compound	space group	system	functional	distance between Ir and its nearest neighbor S in the 0 charge state [Å]	iridium displacement from the lattice site in the 0 charge state [Å]
zinc-blende CdS	F-43m, No. 216	Ir atom occupying a Cd lattice site	r2SCAN meta-GGA	2.39	0.04